Calculated properties

At the DFT (PBE) level, Ga substituting for Si in Si (Ia-3) (1 in 32) shows a substitutional energy of 0.4 eV. At the DFT (PBE) level, B substituting for Si (site 3 of 3) in SnSi3Ge4 (C2) (1 in 12) (remark: doubtful: it includes the strain energy of another functional's geometry) shows a substitutional energy of 0.9 eV. According to DFT (PBEsol), a Mo substitutional on Ta in Ta2O5 (Cmmm) (1 of 8 replaced) (remark: doubtful: it includes the strain energy of another functional's geometry) has a substitutional energy of 3.7 eV. According to DFT (PBE), a B substitutional on Si in ordered Ge0.5SiSn0.5C (Cm) (1 of 10 replaced) (remark: doubtful: it includes the strain energy of another functional's geometry) has a substitutional energy of 0.5 eV. At the DFT (PBEsol) level, a P substitutional on C in HfZr2CN2 (P-3m1) (1 of 4 replaced) shows a substitutional energy of 1.2 eV. At the DFT (r2SCAN) level, a Ni substitutional on Fe (12-fold site) in Fe2As (P4/nmm) (1 of 16 replaced) shows a substitutional energy of -0.3 eV. According to DFT (PBE), Cl substituting for O (site 5 of 6) in Ba3HfTi2O9 (Pmm2) (1 in 18) has a substitutional energy of 3.8 eV. According to optB88-vdW, a Ge substitutional on Si (site 6 of 7) in SnSi5 (Fmm2) (1 of 30 replaced) (remark: doubtful: it includes the strain energy of another functional's geometry) has a substitutional energy of 0.0 eV. According to DFT (r2SCAN), a Zr substitutional on Ta in Ta2NbN3 (R32) (1 of 8 replaced) (remark: doubtful) has a substitutional energy of -0.2 eV. According to DFT (r2SCAN), Sn substituting for Sb in La3Si3Sb (P-6m2) (1 in 4) (remark: doubtful: it includes the strain energy of another functional's geometry) has a substitutional energy of 0.2 eV. At the rev-vdW-DF2 level, Sn substituting for Hf (site 2 of 2) in Hf2ZrTaSe8 (P2/m) (1 in 4) (remark: doubtful: it includes the strain energy of another functional's geometry) shows a substitutional energy of 4.0 eV. At the DFT (PBEsol) level, an As substitutional on S (next to 2 Hg and 2 Mn) in MnHg2S3 (I-4m2) (1 of 12 replaced) shows a substitutional energy of 1.4 eV. At the DFT (PBEsol) level, a La substitutional on Zr in ordered Hf0.5Zr0.25Ti0.25O2 (P-42m) (1 of 4 replaced) shows a substitutional energy of 2.9 eV. At the PET-OMat-S (machine-learned potential) level, Cl substituting for Te in 2H-MoTe2 (P63/mmc) (1 in 16) (remark: doubtful: it includes the strain energy of another functional's geometry) shows a substitutional energy of 0.2 eV. At the DFT (r2SCAN) level, a Br substitutional on O (site 2 of 3) in NaLaZr2O6 (Imm2) (1 of 18 replaced) shows a substitutional energy of 5.1 eV. According to SevenNet-l3i5+D3(BJ) (machine-learned potential), a N substitutional on O in NaNbO3 (R3c) (1 of 18 replaced) has a substitutional energy of 4.9 eV. At the SevenNet-0 (machine-learned potential) level, O substituting for N in w-BN (P63mc) (1 in 18) shows a substitutional energy of -1.2 eV. According to LAK, a Sn substitutional on In in Au3AgIn (P3m1) (1 of 6 replaced) (remark: doubtful: it includes the strain energy of another functional's geometry) has a substitutional energy of 0.5 eV. According to AM05, a Ga substitutional on Cd (site 2 of 2) in ordered Mg0.5Cd0.25Zn0.25O (Cm) (1 of 4 replaced) (remark: doubtful: it includes the strain energy of another functional's geometry) has a substitutional energy of -0.7 eV. At the SevenNet-l3i5 (machine-learned potential) level, a Fe substitutional on Mo in 2H-MoS2 (P63/mmc) (1 of 8 replaced) (remark: doubtful: it includes the strain energy of another functional's geometry) shows a substitutional energy of 1.7 eV. According to SevenNet-l3i5+D3(BJ) (machine-learned potential), a F substitutional on O (next to 6 Zn) in ordered Mg0.25Zn0.75O (R-3m) (1 of 16 replaced) has a substitutional energy of 0.5 eV. According to PBE+D3(BJ), N substituting for S (next to 3 Nb) in NbMoS4 (P-6m2) (1 in 16) has a substitutional energy of 1.5 eV. At the DFT (PBE) level, a vanadium substitutional on Sn in kesterite Cu2ZnSnS4 (1 of 4 replaced) shows a substitutional energy of -0.8 eV. According to DFT (PBEsol), Mn substituting for Ni (site 2 of 2) in CoNi3Si8 (Pmmm) (1 in 6) has a substitutional energy of 0.3 eV. At the PET-OMat-S (machine-learned potential) level, an Al substitutional on Ge in GeSb2Te4 (R3m) (1 of 4 replaced) (remark: doubtful: it includes the strain energy of another functional's geometry) shows a substitutional energy of -0.3 eV. According to DFT (PBE), a Se substitutional on As in cubic InAs (F-43m) (1 of 16 replaced) has a substitutional energy of -0.1 eV. At the DFT (PBE) level, a Ga substitutional on Si (site 2 of 3) in ordered Ge1.5Si1.5N4 (Pm) (1 of 6 replaced) (remark: doubtful: it includes the strain energy of another functional's geometry) shows a substitutional energy of 3.1 eV. At the PET-OMat-S (machine-learned potential) level, an As substitutional on Te in cinnabar-type CdTe (1 of 12 replaced) shows a substitutional energy of 1.0 eV. At the PET-MAD-S 1.6 (machine-learned potential) level, Bi substituting for Te in PtTe2 (P-3m1) (1 in 18) (remark: doubtful: it includes the strain energy of another functional's geometry) shows a substitutional energy of 0.0 eV. According to RPBE, In substituting for Ag in KMo2AgC2 (P-6m2) (1 in 4) (remark: doubtful: it includes the strain energy of another functional's geometry) has a substitutional energy of -1.0 eV. At the MACE-MPA-0 (machine-learned potential) level, a Ca substitutional on Y in tetragonal YC2 (I4/mmm) (1 of 8 replaced) shows a substitutional energy of 0.9 eV. According to RPBE, a Ni substitutional on Ga (site 3 of 3) in InGa5N6 (R3) (1 of 10 replaced) (remark: doubtful: it includes the strain energy of another functional's geometry) has a substitutional energy of 2.9 eV.